DFT (r2SCAN) predicts that hexagonal zinc(II) sulfide has a magnetic moment per atom of 0.00 Bohr magnetons per atom.
r2SCAN+rVV10 gives Ac$_3$BiSe$_3$ (space group R3c) a magnetic moment per atom of 0.00 Bohr magnetons per atom.
DFT (r2SCAN) predicts that EuYbPCl (space group R3m) (remark: the magnetic order is undecided) has a magnetic moment per atom of 1.74 Bohr magnetons per atom.
r2SCAN+rVV10 gives TlCu2F7 (space group Imma) a magnetic moment per atom of 0.00 Bohr magnetons per atom.
r2SCAN+rVV10 gives Rb3YCl6 (space group Fm-3m) a magnetic moment per atom of 0.00 Bohr magnetons per atom.
DFT-PBEsol predicts that Tb$_3$HO$_4$ (space group P$\bar{6}$m2) (remark: 4f moments left out) has a magnetic moment per atom of 0.00 Bohr magnetons per atom.
r2SCAN+rVV10 predicts that Co$_3$FeSe$_8$ (space group P2/m) has a magnetic moment per atom of 0.25 Bohr magnetons per atom.
DFT-PBE predicts that NaCa$_3$TaN$_4$ (space group P$\bar{1}$) has a magnetic moment per atom of 0.00 Bohr magnetons per atom.
rev-vdW-DF2 gives IrPSe (space group Pca2$_1$) a magnetic moment per atom of 0.00 Bohr magnetons per atom.
r2SCAN+rVV10 predicts that La$_2$O$_2$(CN$_2$) (lanthanum oxycyanamide) (space group Fmmm) has a magnetic moment per atom of 0.00 Bohr magnetons per atom.
LAK gives Sr$_2$MgP$_2$ (space group Cmc2$_1$) a magnetic moment per atom of 0.00 Bohr magnetons per atom.
DFT (r2SCAN) gives EuAl$_2$H$_8$ (space group P$\bar{1}$) a magnetic moment per atom of 0.64 Bohr magnetons per atom.
r2SCAN+U predicts that YFe$_2$O$_4$ (space group P2$_1$/m) has a magnetic moment per atom of 0.00 Bohr magnetons per atom.
DFT (r2SCAN) gives BaNiSb2 (space group Pmma) a magnetic moment per atom of 0.00 Bohr magnetons per atom.
r2SCAN+rVV10 predicts that (NH$_4$)$_2$TcCl$_6$ (space group Fm$\bar{3}$m) has a magnetic moment per atom of 0.00 Bohr magnetons per atom.
DFT (r2SCAN) gives MgTcH$_8$ (space group P$\bar{1}$) a magnetic moment per atom of 0.00 Bohr magnetons per atom.
DFT-PBE predicts that AgBaGdTe$_3$ (space group Cmcm) has a magnetic moment per atom of 0.00 Bohr magnetons per atom.
DFT (r2SCAN) predicts that LaPtP (space group P$\bar{6}$m2) has a magnetic moment per atom of 0.00 Bohr magnetons per atom.
r2SCAN+U gives Cs$_3$K$_2$Co$_2$F$_{12}$ (space group Pm) (remark: the magnetic order is undecided) a magnetic moment per atom of 0.05 Bohr magnetons per atom.
r2SCAN+U predicts that Ba$_4$MnO$_5$ (space group Cmc2$_1$) has a magnetic moment per atom of 0.00 Bohr magnetons per atom.
r2SCAN+rVV10 predicts that Rb$_2$LiCuCl$_6$ (space group Fm$\bar{3}$m) has a magnetic moment per atom of 0.00 Bohr magnetons per atom.
r2SCAN+U gives FrCo2F7 (space group P4/mmm) a magnetic moment per atom of 0.00 Bohr magnetons per atom.
DFT (r2SCAN) gives NbRh$_3$ (space group Pm$\bar{3}$m) a magnetic moment per atom of 0.00 Bohr magnetons per atom.
DFT (r2SCAN) gives MoCo$_2$ZnAl$_4$ (space group I4/mmm) a magnetic moment per atom of 0.00 Bohr magnetons per atom.
DFT (r2SCAN) predicts that TaReRu$_2$ (space group Fm$\bar{3}$m) has a magnetic moment per atom of 0.74 Bohr magnetons per atom.
optB86b-vdW gives BaSb$_2$ (space group P2$_1$/m) a magnetic moment per atom of 0.00 Bohr magnetons per atom.
Experimentally, Fe2O3 (γ (maghemite), cubic) has a saturation moment per atom of 0.48 μB. r2SCAN+U predicts that Fe$_2$O$_3$ (iron sesquioxide) (space group Cc) has a magnetic moment per atom of 0.00 Bohr magnetons per atom.
DFT (r2SCAN) predicts that Lu$_2$O$_2$(SO$_3$) (space group P$\bar{1}$) has a magnetic moment per atom of 0.00 Bohr magnetons per atom.
DFT-PBE gives orthorhombic gadolinium orthochromite a magnetic moment per atom of 0.00 Bohr magnetons per atom.
DFT (r2SCAN) gives KMn$_3$AsS$_2$ (space group Immm) a magnetic moment per atom of 0.00 Bohr magnetons per atom.
DFT (r2SCAN) gives TiFe$_3$ (space group Pm$\bar{3}$m) a magnetic moment per atom of 1.46 Bohr magnetons per atom.
DFT (r2SCAN) predicts that Sr$_2$CaNpN$_4$ (space group Fmm2) has a magnetic moment per atom of 0.00 Bohr magnetons per atom.